DFT results

1. Pna2_1 MgSiN2(100) on P6_3mc ZnO(10-10): r²SCAN+rVV10 with HSE06 band edges VBM of MgSiN2 relative to ZnO 0.547 eV, CBM of MgSiN2 relative to ZnO 3.61 eV
2. Pm-3m NiAl(110)/I4/mmm TiGa3(001) interface: r²SCAN+rVV10 work of separation 2.93 J/m^2, shortest nearest-neighbor distance across the interface 2.41 angstrom, Φ(NiAl) − Φ(TiGa3) 0.524 eV